Simulation summary

Crystal  Symmetry  Functional  Result
Y-Ag-Al compound YAgAl2  Cmcm, #63  r²SCAN  calculated energy gap 0.0 eV
Li-Ag-Au compound LiAg40Au15  P1, #1  r²SCAN  crystal density 12.45 g cm⁻³; signed distance to the hull of all other phases (positive above) 19 meV per atom; cohesive energy E_c 3.05 eV/atom; electronic DOS g(E_F) 0.26 per eV per atom